First-principles data

PBEsol predicts that Nb grown pseudomorphically on Al(110) (remark: the same calculation in r2SCAN+rVV10 missed its lab check on wetting; the program warned about an electronic state) has a monolayer binding energy per adatom, relative to atoms in vacuum, for the first ML (> 0 if bound) of 6.83 eV.
PBEsol gives the band of the Si-Si stretch of Si bonded to two Cl and two Si (mixed with the motion of the slab's own bonds; the lower in wavenumber of 2 such; one mode per cell) at the reacting site after the step SiCl2(g) → SiCl2* (at the two atoms of one dimer (bare Si and bare Si)) on clean Si(001)-2×1 (2.4 nm² cell) (remark: not checked against measurements; the product may have lower forms; less sure, as it couples to atoms that were held) an absolute IR intensity A per cell (E-field perpendicular to the surface) of 0.8 km/mol.